{"formula": "the gas-phase dissociative electron attachment e⁻ + TaCl3(OMe) → TaCl3 + OCH3⁻", "xc": "r²SCAN-D4//ωB97X-D3(BJ)", "remark": "not checked against measurements; a ground state's spin is unsure", "thermochemical threshold energy at 0 K [eV]": 3.03}
{"formula": "gaseous Ga(OAc)", "case": "name: (acetato)gallium", "xc": "CCSD(T)//ωB97X-D3(BJ)", "remark": "not checked against measurements; more diffuse functions might bind the anion more; the ion is at best metastable", "adiabatic electron affinity [eV]": -0.01, "anion vertical detachment energy [eV]": 0.19}
{"formula": "amorphous mixed oxide of indium, gallium and zinc in the atomic proportions 1:3:2", "case": "O atom (bonded to 3 Ga; 2.92 Å from the defect) at interstitial H (charge -1; as a hydroxyl; nearest metals Ga at 2.5 Å, Zn at 2.5 Å, Ga at 2.6 Å, In at 3.0 Å and Zn at 3.4 Å)", "xc": "DFT (r2SCAN)", "remark": "not checked against measurements; a learned potential made the glass; metals trap two of the electrons, and in HSE06 such forms are almost never as stable as charge +1; without the cell's charged background, about 0.2 eV higher per unit of positive charge; with the core hole its sign may differ", "initial-state O 1s binding-energy shift (relative to its element's mean in the defect-free film) [eV]": 0.28, "initial-state O 1s binding-energy shift (relative to the same atom without the defect) [eV]": -0.28}
{"formula": "wurtzite AlN", "sg": "P63mc", "case": "Pd_i", "xc": "r²SCAN with HSE06 band edges", "remark": "a lower state may be missing; less sure for a partly filled d or f shell; the host's gap may be too narrow", "transition level above valence band (+1/0) [eV]": 1.92, "transition level below conduction band (+1/0) [eV]": 3.68}
{"formula": "amorphous In-Ga-Zn oxide (In:Ga:Zn = 1:3:6)", "case": "O atom (bonded to 2 In and 2 Zn; 3.88 Å from the defect) at an O vacancy holding one H (charge +1; as H on metal; the missing O was bonded to 1 In and 2 Zn; nearest metals Zn at 1.9 Å, In at 2.1 Å, Zn at 2.4 Å, Zn at 3.0 Å and Zn at 3.0 Å)", "xc": "DFT (r2SCAN)", "remark": "such values missed their lab check; a learned potential made the glass; the sign means little, as η is near 1", "quadrupole coupling C_Q of ¹⁷O [MHz]": -2.24, "field-gradient asymmetry η": 1}
{"formula": "a shorted capacitor of polar (Pca21) HfO2 (001) between Nb(110) electrodes", "case": "8 cation planes thick, bcc Nb strained to fit the film, abrupt single-domain model, polarization counted from cubic fluorite, at the interface that the polarization points away from", "xc": "r²SCAN+rVV10", "remark": "not checked against measurements", "areal density of contacts from the film's O to the electrode's Nb [per nm²]": 22.9, "shortest length of contacts from the film's O to the electrode's Nb [Å]": 2.12, "mean length of contacts from the film's O to the electrode's Nb [Å]": 2.22, "areal density of contacts from the film's Hf to the electrode's Nb [per nm²]": 28.0, "shortest length of contacts from the film's Hf to the electrode's Nb [Å]": 2.95, "mean length of contacts from the film's Hf to the electrode's Nb [Å]": 3.53}
{"formula": "amorphous Al2O3 with 7.2 OH per nm²", "case": "reaction O-H* + Mo(NtBu)2(NMe2)2 → O-Mo(NtBu)2(NMe2)* + HNMe2 (Mo(NtBu)2(NMe2)2 = bis(tert-butylimido)bis(dimethylamido)molybdenum) at a full inhibitor layer of acetylacetone (enol) (bound by Hacac + OH* → C5H7O2* + H2O; 3.6 per nm²), less one molecule per cell,, 1.11 nm² cell, gas at 10 Pa", "xc": "transition-state theory on HSE06-D3(BJ)//r²SCAN+rVV10", "remark": "not checked against measurements; a lower path may exist; one patch of a glass that a learned potential made; the slab has a lower form; with estimated vibrations", "log10 of the reverse rate constant in s⁻¹ (250 °C)": 9.5, "log10 of the reaction probability per collision (250 °C)": -22.0}
{"formula": "amorphous InGaZnO4 of low density (5.24 g/cm³)", "case": "Ga atom (bonded to 4 O at 1.83 to 1.90 Å), defect-free, quenched sample 7", "xc": "DFT (r2SCAN)", "remark": "such values missed their lab check; a learned potential made the glass", "quadrupole coupling C_Q of ⁷¹Ga [MHz]": -16.1, "field-gradient asymmetry η": 0.86}
{"formula": "N dangling bond bonded to three Ga in the HfO2/GaN(0001) interfacial region", "case": "1.1 Å into the GaN from interface 2, the N face, (000-1), of GaN against HfO2, total charge 0, reaction: N• + H2 → N-H + H", "xc": "HISS", "remark": "one path at one site in one model; the released atom ends up bonded, not free; may include a change elsewhere in the stack; not checked against measurements", "energy of the transition state relative to the neutral dangling bond alone and H2 in the gas [eV]": 0.81, "energy of the final state relative to the neutral dangling bond alone and H2 in the gas [eV]": -0.73, "reaction energy from separated reactants to separated products [eV]": -0.11}
{"formula": "Nb5Sb4 (niobium antimonide)", "sg": "I4/m", "case": "structure optimized with r2SCAN", "xc": "r²SCAN with spin–orbit coupling + Boltzmann transport with a constant mean free path", "remark": "the same calculation in r2SCAN missed its lab check", "ordinary weak-field Hall coefficient at 295 K (negative if electron-like) (field along a) [×10⁻¹⁰ m³/C]": -2.75, "ordinary weak-field Hall coefficient at 295 K (negative if electron-like) (field along c) [×10⁻¹⁰ m³/C]": -12.5, "ordinary weak-field Hall coefficient at 295 K (negative if electron-like) (averaged over directions) [×10⁻¹⁰ m³/C]": -6.01}
{"formula": "F/NH-terminated amorphous Si3N4 (4.3 F nm⁻², 4.3 NH nm⁻²)", "case": "reaction HfCl4 → HfCl3* + Cl* (opening one of the surface's Si-N bonds), supercell area 1.16 nm², p_gas = 10 Pa", "xc": "transition-state theory on rev-vdW-DF2//r²SCAN+rVV10", "remark": "this method missed its lab check on sticking probabilities; its edge-sharing tetrahedra may be unusually reactive; one patch of a glass that a learned potential made; the saddle covers only part of the step; the slab has a lower form; with estimated vibrations", "log10 of the rate constant of the reaction from the adsorbed state in s⁻¹ (250 °C)": 1.2}
{"formula": "gaseous InBr3(C2H4)", "case": "name: tribromo(ethylene)indium", "xc": "ωB97M-V without VV10//ωB97X-D3(BJ)", "dipole moment [D]": 3.78}
{"formula": "(2×1) Si(100) with I on every dimer atom, one each", "case": "etch step (*Si)2(*SiI)SiI + I2(g) → (*Si)2SiI2 + *SiI2 (I2 breaking the Si-Si dimer bond), surface area of 1.18 nm² per cell", "xc": "r²SCAN+rVV10", "remark": "this method missed its lab check on barriers; a ligand bridges two atoms, which the equation doesn't show; a lower path may exist; includes the strain of a crowded layer; other bonds change too", "reverse barrier [eV]": 0.61}
{"formula": "wurtzite InN", "case": "F_N", "xc": "DD-RSH-CAM", "distance from the F atom to its nearest neighbour, In (charge +2) [Å]": 2.39, "displacement of the F atom from the lattice site (charge +2) [Å]": 0.01}
{"formula": "clean molybdenum (110) surface", "case": "reaction HfCl4 → HfCl3* + Cl* at a full inhibitor layer of aniline (bound by aniline → C6H6N* + ½ H2; 2.6 per nm²), less one molecule per cell,, supercell area 1.54 nm², p_gas = 10 Pa", "xc": "transition-state theory on r²SCAN+rVV10", "remark": "not checked against measurements; the product can fall back, so it assumes a further step that takes 1 s; with estimated vibrations", "log10 of the net rate per site in s⁻¹, ignoring competing reactions (150 °C)": 1.4, "log10 of the net rate per site in s⁻¹, ignoring competing reactions (250 °C)": 1.2, "log10 of the net rate per site in s⁻¹, ignoring competing reactions (350 °C)": 1.0}
{"formula": "gas-phase ion-pair formation e⁻ + Hf(NMe2)3(OiPr) → Hf(NMe2)3⁺ + OiPr⁻ + e⁻", "xc": "r²SCAN-D4//ωB97X-D3(BJ)", "remark": "not checked against measurements", "thermochemical threshold energy at 0 K [eV]": 8.72}